DFT results

With r2SCAN+rVV10, we obtain for a Si atom (bonded to 4 Cl, and to N of the surface) of intact adsorbed SiCl4 on Si(100)-(2×1), with one NH2 and one H on each dimer, and every NH2 on the same side of the row (coverage 0.85 per nm²) a shortest Si-Cl bond distance of 2.08 Å, a largest bonded Si–Cl distance of 2.13 Å, a Si(adsorbate)-N(surface) bond distance of 1.99 Å and a height along the surface normal, measured from the adsorbate-free slab's topmost heavy atom of 1.4 Å.